Simulation summary

1. hexagonal boron nitride, Mg–vacancy complex (Mg_B–V_N), at the measured lattice, charge +1, spin 1/2, about Cs symmetry, nucleus: N with 2 B at 1.42 Å and 1 Mg at 1.98 Å, with the most spin, mean of 2 alike: hybrid DFT (HSE06) integrated p spin density inside the atomic PAW sphere 0.292 electrons
2. gaseous InH(NH2), name: amidohydridoindium: G0W0@ωB97X-D3(BJ)//ωB97X-D3(BJ) (remark: not checked against measurements) electron binding energy of occupied level 7, numbered downward from the highest with degenerate levels taken together 15.8 eV, electron binding energy of occupied level 8, numbered downward from the highest with degenerate levels taken together 24.0 eV, electron binding energy of occupied level 9, numbered downward from the highest with degenerate levels taken together 24.5 eV, electron binding energy of occupied level 10, numbered downward from the highest with degenerate levels taken together 25.9 eV
3. reaction Ti(CH3CH(CH2)O)* → Ti* + CH3CH(CH2)O* on Si/Ti-terminated C54-TiSi2(131) (axes a < b < c): r²SCAN+rVV10//rev-vdW-DF2 (remark: the same calculation in rev-vdW-DF2 missed its lab check) forward activation barrier from the adsorbed reactant 1.06 eV
4. gaseous Al2(C9H14N2)2(Me)2 (C9H14N2 has SMILES CC(C)(C)[N-]Cc1ccc[n-]1), from the C2/c structure with 4 formula units per primitive unit cell: rev-vdW-DF2 total dipole moment μ_tot 5.61 D, Al-N bond length (avg.) 1.944 Å, Al-C bond length (avg.) 1.968 Å
5. amorphous mixed oxide of indium, gallium and zinc in the atomic proportions 1:2:1, Zn atom (bonded to 4 O; 3.80 Å from the defect) at an O vacancy with one H 3.5 Å away (charge -1; as H on metal; the missing O was bonded to 1 In and 2 Ga; the metals nearest to the vacant site are In at 1.5 Å, Ga at 1.7 Å, In at 2.6 Å, Ga at 2.9 Å and Ga at 3.2 Å): LAK on r²SCAN geometries (remark: such values missed their lab check; a learned potential made the glass; metals trap two of the electrons, and in HSE06 such forms are almost never as stable as charge +1) QCC C_Q for Zn-67 -13.1 MHz
6. the aqueous oxidation of the Si-As bond of SiH2(OH)-AsH2 (a cluster model of arsenic-doped silicon) by H2O2 with HF, 3 further explicit waters, etchant at 1 mol/L, its parts already together, a second alternative to the lowest path found, multistep oxidation: r²SCAN-D4/SMD//B3LYP-D4 (remark: this method missed its lab check) Gibbs free energy barrier at 25 °C (largest rise from the reactants or any preceding minimum) 60.2 kJ mol⁻¹
7. SnSe2-supported SnSSe layer (Se-Sn-S bottom to top) in AbC AbC registry, stacking sequence read from the bottom up, capital letters denote anions, lattice-matched by strain: rev-vdW-DF2 with spin-orbit coupling (remark: not checked against measurements) calculated bandgap energy 0.52 eV
8. anatase TiO2 (I41/amd) with a 3.12% Ge fraction on the Ti sublattice (9.1×10²⁰ cm⁻³), neutral dopants arranged periodically, fixed undoped r2SCAN cell, without spin-orbit interaction: TASK on r²SCAN geometries (remark: not checked against measurements) VBM energy of the doped crystal relative to the pristine VBM, after alignment at the host cores 0.004 eV, Bloch character retained by the valence band edge 99 %, Ge contribution to the valence band maximum 0.0 %, change in CBM energy due to doping, with the host atom cores as reference 0.042 eV, remaining spectral weight at the bottom of the conduction band 94 %, Ge contribution to the conduction band minimum 0.0 %
9. amorphous indium-zinc oxide (5:1 In:Zn), O atom (bonded to 4 In; 2.91 Å from the defect) at an O vacancy (charge 0; the missing O was bonded to 3 In; nearest metals In at 1.7 Å, In at 1.8 Å, In at 2.1 Å, In at 3.5 Å and In at 3.8 Å): DFT (r2SCAN) (remark: such values missed their lab check; a learned potential made the glass; it may ionize in a larger cell) ¹⁷O quadrupole coupling constant (C_Q) 4.62 MHz, asymmetry parameter of the nuclear quadrupole interaction 0.25
10. amorphous gallium-zinc oxide (1:1 Ga:Zn), Zn atom (neighbours O at 1.88, 1.89 and 1.90 Å; nearest metal Zn at 2.80 Å; 2.51 Å from the defect) at an O vacancy (charge +2; the missing O was bonded to 2 Ga and 1 Zn; nearest metals Zn at 2.5 Å, Ga at 2.9 Å, Ga at 2.9 Å, Zn at 2.9 Å and Ga at 3.1 Å): r²SCAN ΔSCF (remark: not checked against measurements; a learned potential made the glass; includes a lasting rearrangement of the glass; without the cell's charged background, about 0.2 eV higher per unit of positive charge) core-electron binding energy shift ΔCEBE of Zn 2p from the Zn mean in the defect-free film 0.93 eV
11. wet-etch step in which H2O2 cleaves the Sc-N bond of ScCl2(H2O)-NHSc(OH)2(H2O), a cluster representing ScN, in water without breaking its own O-O bond, 3 additional explicit waters, etchant concentration 1 mol/L, via initial coordination of the entering group to the metal: r²SCAN-D4/SMD//B3LYP-D4 (remark: this method missed its lab check; no saddle was found, so a constrained structure stands in for it; includes the metal's uptake of water; the metal may hold too few waters; forms with a further bridge, which can be much lower, were left out) free energy at 25 °C of the third activated complex (cleavage of the Sc-N bond) with the separated reactants taken as zero -63.0 kJ mol⁻¹
12. cubic MgZn7Se8 (space group F-43m), Gd dopant on a Mg site (Gd_Mg), alloy with an ordered atomic arrangement: DD-RSH-CAM + a hydrogenic model with r²SCAN's band mass (remark: this method missed its lab check; 4f levels left out) transition level ε(+1/0) measured from the VBM 3.18 eV, transition level ε(+1/0) measured down from the CBM 0.02 eV
13. CaF2(111), reaction CaI* + F* → Ca vacancy + CaFI(g) at a top Ca atom (originally bonded to 7 F), 1.52 nm² cell: HSE06-D3(BJ)//r²SCAN+rVV10 (remark: not checked against measurements) etch product desorption energy 6.43 eV
14. α-cristobalite SiO2(101) surface with 4.9 single silanol groups per nm², loss peak (mostly the antisymmetric C-H stretch of CH3 bonded to C) in the infrared difference spectrum (after less before, reacting groups only, field normal to the surface, 20 cm-1 line width) of the step O-Hf(NEtMe)(OH)2* + H2O → O-Hf(OH)3* + HNEtMe (earlier: Hf(NEtMe)4 binds at O-H and loses NEtMe as HNEtMe, then H2O replaces the grafted group's NEtMe with OH, releasing HNEtMe (twice)), 1.6 nm² supercell: r²SCAN+rVV10 (remark: such values missed their lab check in r2SCAN+rVV10; the product may have lower forms) harmonic vibrational frequency 3091 cm^-1
15. amorphous indium-zinc oxide (2:1 In:Zn), In atom (bonded to 5 O at 2.05 to 2.31 Å), melt-quench model no. 8, without defects: LAK on r²SCAN geometries (remark: such values missed their lab check, which had only other elements; a learned potential made the glass) quadrupole coupling constant C_Q of ¹¹⁵In 239 MHz
16. antipolar orthorhombic (Pbca) ZrO2 with Y on 6.25% of the cation sites and Cl on 3.12% of the anion sites, stress-free, one quasi-random Zr30Y2O62Cl2 cell: HSE06 on r²SCAN+rVV10 geometries (remark: not checked against measurements) HOMO energy relative to the polar Pca2_1 phase, anion-aligned -0.06 eV, conduction-band-minimum shift from the polar Pca21 phase's value, anion-aligned -0.14 eV